Computed values

| compound | symmetry | system | theory | result |
|---|---|---|---|---|
| lithium cadmium borate (LiCdBO$_{3}$) | P$\bar{1}$ | (110) slab, 8.8 Å thick | HSEsol | ionization potential (IP) 6.32 eV |
| PdGeBi | C2/m | (100) slab, 4.4 Å thick | GGA-PBEsol | D(E) averaged from about 0.2 eV below to about 0.2 eV above E$_{F}$ 0.465 states/eV per atom |